DFT-r2SCAN predicts that Sr2PbB3P3O15 (C2) (+2% uniaxial strain along [100]) (remark: doubtful) has an average electron effective mass of 2.76 mₑ.
DFT-r2SCAN predicts that MgAl2GeO6 (R-3) has an average electron effective mass of 0.44 mₑ.
DFT-r2SCAN predicts that cubic Rb₂LiAsF₆ (Fm3̄m, cubic) (uniaxially strained by -3.6% along [001]) has an average electron effective mass of 1.43 mₑ.
GLLB-SC gives cubic AgBC₄N₄ (P4̄3m, cubic) (at a pressure of 6 GPa) (remark: doubtful: the differences between the cells may be largely numerical noise or rounding) an average electron effective mass of 2.75 mₑ.